Computed values

[transition-state theory on rev-vdW-DF2//r²SCAN+rVV10] bare (111) face of copper, reaction C4H10N* + H2O → BuNH2 + OH* at a full inhibitor layer of butylamine (bound by BuNH2 → C4H10N* + ½ H2; 6.1 per nm²), 10 Pa gas pressure, 1.48 nm² cell (remark: r2SCAN+rVV10 missed its lab check on layers' densities and losses; an unconfirmed saddle; with estimated vibrations): log10 of the reverse rate constant in s⁻¹ at 250 °C = 9.3, log10 of the reaction probability at 250 °C = -6.3
[scalar-relativistic CCSD(T)] pair of neutral Li and Zn atoms in vacuum, lowest electronic state found, head-on collision, vs. center-of-mass energy (remark: not checked against measurements): distance of closest approach r0 at E = 1000 eV = 0.266 Å, distance of closest approach r0 at E = 3000 eV = 0.1576 Å
[r²SCAN+rVV10] 2×2 Ga adatom structure of clean GaN(000-1), neutral Si atom on Ga's site, 1.05 nm² simulation cell (remark: the polar slab has an unscreened field; the reference has a trapped carrier, so it depends on that one's depth): Bader charge of the Si atom (in an adatom's place) = 2.21 e, Bader charge of the Si atom (in the second atomic layer) = 3.15 e, Bader charge of the Si atom (in the fourth atomic layer) = 3.15 e, Bader charge of the Si atom (in the sixth atomic layer) = 3.14 e
[detailed balance with unit sticking on optB88-vdW//rev-vdW-DF2] BF3 adsorbed on Mo(321) (remark: the same calculation in rev-vdW-DF2 missed its lab check on binding energies): base-10 logarithm of the desorption rate constant in s⁻¹ at 200 °C = 8.1, base-10 logarithm of the desorption rate constant in s⁻¹ at 300 °C = 9.4, base-10 logarithm of the desorption rate constant in s⁻¹ at 400 °C = 10.3
[LAK + Boltzmann transport with a constant relaxation time] TiSb2 in I4/mcm, no. 140, r2SCAN lattice parameters and atomic positions (remark: the same calculation in r2SCAN missed its lab check on Hall coefficients for a constant mean free path): normal Hall coefficient at 295 K (low field along a, negative for n-type conduction) = -60.9 ×10⁻¹⁰ m³/C, low-field ordinary Hall coeff. (295 K, B ∥ c, n-type negative) = 37.3 ×10⁻¹⁰ m³/C, direction-averaged initial slope dρ_H/dB of the ordinary Hall resistivity at 295 K (negative if electron-like) = -28.2 ×10⁻¹⁰ m³/C
[DD-RSH-CAM] wurtzite AlN, platinum at the aluminum position: nearest-neighbor Pt-N distance (charge state 0) = 2.08 Å, Δr(Pt) from the lattice site, q = 0 = 0.02 Å, nearest-neighbor Pt-N distance (charge state -1) = 2.12 Å, Δr(Pt) from the lattice site, q = -1 = 0.13 Å, nearest-neighbor Pt-N distance (charge state -2) = 2.07 Å, Δr(Pt) from the lattice site, q = -2 = 0.42 Å
[hybrid DFT (HSE06)] F adatom on free-standing phosphorene (remark: such sites, shapes and spins missed their lab check): Δz of F above the outermost atomic plane (q = 0) = 1.79 Å, Bader charge on F (q = 0) = -0.82 e, total spin magnetization for charge state -1 = 0.0 Bohr magnetons, F–P bond length to the nearest neighbor (q = -1) = 1.69 Å, Δz of F above the outermost atomic plane (q = -1) = 2.00 Å, Bader charge on F (q = -1) = -0.83 e
[HSE06 on r²SCAN geometries] InGaZnO4 quenched into the amorphous state at 3 K ps⁻¹, O atom (bonded to 1 In, 1 Ga and 2 Zn; to 1 In, 1 Ga and 1 Zn without the defect; 3.11 Å from the defect) at an O vacancy holding two H (charge 0; as two H on metals; the missing O was bonded to 1 In, 1 Ga and 1 Zn; nearest metals Zn at 2.1 Å, In at 2.1 Å, Zn at 2.7 Å, Ga at 3.0 Å and Ga at 3.1 Å) (remark: such values missed their lab check; a learned potential made the glass): C_Q(¹⁷O) = 4.20 MHz
[r²SCAN+rVV10] pyridine adsorbed on Si(100)-(2×1), with one F on each dimer atom, molecular adsorbate, areal density 0.85 nm⁻² (remark: at best metastable, as a reacted form is lower in r2SCAN+rVV10): surface preparation energy (distortion to the adsorption geometry) = 1.69 eV, deformation energy of the adsorbate = 0.05 eV, interaction term of the adsorption energy, with adsorbate and surface in their deformed geometries = -2.40 eV, non-local dispersion part of the adsorption energy = -0.37 eV
[transition-state theory on ωB97M(2)//PBE0-D3(BJ) with Lindemann falloff] gas-phase reaction Zn(C2H5)Cl → ZnHCl + C2H4 (remark: the same calculation in ωB97M-V missed its lab check on main-group rates): log10 k (s⁻¹) at 300 °C in 100 Pa N2 = -7.4
[r²SCAN with HSE06 band edges] beta-MoSi2 in P6222, F on Si's site (remark: an unsure finite-size correction; a charge may not be stable; a less sure level; this method missed its lab check): (5−/3−) thermodynamic transition level above the valence band edge = 0.47 eV, (5−/3−) thermodynamic transition level below the conduction band edge = 0.07 eV
[r²SCAN ΔSCF on r²SCAN+rVV10 geometries] adsorbate-free Ir (111) facet, C atom (in C14H17Ru; bonded to H, 2 C and Ru; one of 4 alike) of reacted Ru(EtCp)2 (split into C14H17Ru (on Ir) and H (on Ir)), coverage 0.98 × 10¹⁴ cm⁻² (remark: not checked against measurements; other products may be lower; a charge-transfer final state, so the main line may lie higher): C 1s BE shift from Ru(EtCp)2 vapor (reference atom: C bonded to H, 2 C and Ru, with heavy neighbors at 1.43, 1.43 and 2.18 Å), with the work function of the surface before adsorption added = 0.23 eV, final-state (screening) part of the C 1s shift (relative to C bonded to H, 2 C and Ru in gaseous Ru(EtCp)2, 1.43, 1.43 and 2.18 Å from its heavy neighbours, after adding the adsorbate-free surface's work function) = -2.03 eV
[ωB97X-D3(BJ)] gaseous TiCl(OMe)3⁻, doublet, anion of: chlorotrimethoxotitanium: widest O–Ti–O angle = 120 degrees
[optB88-vdW//rev-vdW-DF2] SiN(CH3)2* on Si-terminated CoSi2(111) (remark: the same calculation in rev-vdW-DF2 missed its lab check): formation energy relative to CH4(g), NH3(g), SiH4(g) and H2(g) = 0.80 eV
[transition-state theory on rev-vdW-DF2//r²SCAN+rVV10] a-SiO2 slab with 4.1 surface OH per nm², tetrakis(dimethylamido)hafnium adsorbed on a full inhibitor layer of HCOOH (bound by HCOOH + OH* → CHO2* + H2O; 4.1 per nm²), less one molecule per cell,, 10 Pa gas pressure, 1.45 nm² cell (remark: not checked against measurements; one patch of a glass that a learned potential made; the slab has a lower form; with estimated vibrations): log10 of the equilibrium fractional coverage of the molecular (non-dissociated) precursor state at 250 °C, ignoring its reactions = -11.2
[HSE06 on r²SCAN geometries (VASP)] Ge in Fd-3m, no. 227, Si_Ge at the (111) CTB, charge state 0 (remark: not checked against measurements): E_seg at the site nearest the fault plane, negative for binding = 0.010 eV, E_seg at the most stable site near the fault, negative for binding = -0.005 eV
[harmonic transition-state theory on optB88-vdW//rev-vdW-DF2] reaction SiCl* → Cl* + Si* on Ru/Si-terminated CsCl-type RuSi(110) (remark: the same calculation in rev-vdW-DF2 missed its lab check on barriers): log10 of the forward rate constant in s⁻¹ at 200 °C = 4.2, log10 of the forward rate constant in s⁻¹ at 300 °C = 5.7, log10 of the forward rate constant in s⁻¹ at 400 °C = 6.7, log10(k_rev/s⁻¹) at 300 °C, per site at unit coverages = 11.5
[ωB97M-V/SMD//B3LYP-D4] aqueous oxidation of the Si-H bond of SiH(SiH3)2-H (a cluster model of silicon) by H2O2 with H3O⁺, 3 extra explicit H2O, preassociated etchant at 1 mol/L, concerted oxidation (remark: this method missed its lab check; probably too high, as this functional overestimates saddles with a long O-O bond): maximum Gibbs energy rise from the reactants or any minimum to a later transition state at 25 °C = 144.6 kJ mol⁻¹, log10 of the Eyring rate constant per bond (s⁻¹) at 25 °C and 1 M preassociated etchant = -12.5
[r²SCAN+rVV10] AlMe3 adsorbed on bare Rh(111), coverage 1.01 per nm², intact (remark: this method missed its lab check): E_ads (vs. ½ Al2Me6) = -2.06 eV
[DFT (PBEsol)] W/Al(111) (single adatom) (remark: the same calculation in r2SCAN+rVV10 missed its lab check on metal adatoms; functionals disagree on its spin): E_ads (vs. isolated atom, negative = bound) = -4.684 eV
[LAK on r²SCAN geometries] In-Ga-Zn oxide (amorphous, 1:1:4 metal atomic ratio), Zn atom (bonded to 4 O; 3.04 Å from the defect) at interstitial H (charge -1; as H on metal; nearest metals In at 1.8 Å, In at 2.0 Å, Zn at 3.0 Å, Zn at 3.0 Å and Zn at 3.2 Å) (remark: such values missed their lab check; a learned potential made the glass; usually not the lowest form at this charge; includes a lasting rearrangement of the glass): ⁶⁷Zn NMR quadrupolar coupling parameter C_Q = -9.6 MHz
[DFT (r2SCAN)] Be-doped polar orthorhombic ZrO2 (Pca2₁) with Be on 3.12% of cation sites and charge-compensating vacancies on 1.56% of O sites, stress-free, Zr31BeO63 SQS supercell, one configuration (remark: not checked against measurements; uncertain, as one strain is very soft): bulk modulus (Voigt–Reuss–Hill average) = 189 GPa, GH = 94 GPa
[rev-vdW-DF2] reaction Ni(CH2CHCH2)(Cp)* → Ni(CH2CHCH2)* + (Cp)* on Ni-terminated δ-Ni2Si(100) (axes b < a < c) (remark: this method missed its lab check; the saddle has no imaginary mode on a rigid slab): activation barrier relative to the adsorbed reactant = 0.27 eV, transition-state energy relative to the gas-phase reactant = -2.98 eV
[DD-r²SCAN] baddeleyite-type HfO2, carbon interstitial defect, total magnetization (μB): 0 for q = 0, 1 for q = -1, metastable minimum for q = -1 (remark: a lower electronic state was found; one charge is never the lowest (negative U); the host also self-traps holes; such values missed their lab check): emission FWHM at 0 K for hole capture in charge state -1 = 0.60 eV
[a collision-limit estimate on ωB97M-V//PBE0-D3(BJ)] gas-phase reaction InCl(OH)2 → In(OH)2 + Cl (remark: not checked against measurements): log₁₀ of the upper-bound high-pressure-limit rate coefficient in s⁻¹ at 200 °C = -24.2, log₁₀ of the upper-bound high-pressure-limit rate coefficient in s⁻¹ at 300 °C = -17.1, log₁₀ of the upper-bound high-pressure-limit rate coefficient in s⁻¹ at 400 °C = -12.0
[transition-state theory on r²SCAN+rVV10 (no better than guessing on published processes)] pair of bare Cu(111) and, as its reference, amorphous SiO2 with 4.1 OH/nm², initial uptake of dichlorobis(cyclopentadienyl)hafnium after the inhibitor bis(dimethylamino)dimethylsilane (100 Pa; a full layer wherever it stays), at 10 Pa precursor (remark: this method missed its lab check on sticking probabilities; first steps on ideal surfaces, not a film's selectivity; one patch of a glass that a learned potential made; the limits are for a further step that takes 1 s or no time; the reference surface relaxed to a lower form; the slab has a lower form; this approach missed its lab check on selectivity; uptake on Cu(111) may be too high; uptake on SiO2 may be too high): lower limit of log10 r_uptake(Cu(111)) − log10 r_uptake(SiO2) at 150 °C = 14.1, lower limit of log10 r_uptake(Cu(111)) − log10 r_uptake(SiO2) at 250 °C = 9.9, lower limit of log10 r_uptake(Cu(111)) − log10 r_uptake(SiO2) at 350 °C = 8.6, log10(uptake rate on Cu(111) / uptake rate on SiO2) at 150 °C, upper limit = 17.2, log10(uptake rate on Cu(111) / uptake rate on SiO2) at 250 °C, upper limit = 15.3, log10(uptake rate on Cu(111) / uptake rate on SiO2) at 350 °C, upper limit = 13.7
[ωB97M-V//ωB97X-D3(BJ)] gaseous PH2Et, name: ethylphosphine: change in cation energy upon geometry optimization from the neutral structure = -0.63 eV
[r²SCAN+rVV10] monoclinic (P21/c) HfO2 with La on 12.5% of the cation sites and compensating vacancies on 3.12% of the O sites, with the dopants clustered on neighbouring sites, stress-free, Hf28La4O62 cell: Born effective charge Z* of La (average) = 4.25 e, Born effective charge Z* of Hf (average) = 5.10 e, Born effective charge Z* of O (average) = -2.58 e
[DFT (r2SCAN)] Mo on Ta's site in amorphous Ru37Ta37N26, mean over sites (remark: not checked against measurements; a learned potential made the glass; only 2 sites gave a value; sites were chosen for an easy hop of the host's atom): Em (hop into adjacent Ta vacancy) = 1.55 eV
[hybrid DFT (HSE06)] beta-Ga2O3 in C2/m, no. 12, iron at the gallium position, 4i lattice site, nearest-neighbour shell of 6 O atoms, mean separation 2.00 Å (remark: a charge may not be stable; a further charge may be stable; the carriers may be the host's own; this method missed its lab check): maximum stable charge state, q_max = 2 e
[r²SCAN+rVV10 with HSE06 band edges] 2H-WSe2 in P6_3/mmc, no. 194, tin at the tungsten position (remark: such peaks were too low in GaN): luminescence peak if a centre of charge 0 captures an electron radiatively = 0.87 eV
[r²SCAN-D4/SMD//B3LYP-D4 with no outer waters] the aqueous half-reaction [MoOCl2(H2O)3] + H⁺ + e⁻ ⇌ [MoCl2(OH)(H2O)3] (remark: the same calculation in ωB97M-V/SMD missed its lab check; the method's mean absolute error on like measurements is 0.26 V): standard potential E° vs. SHE = 0.01 V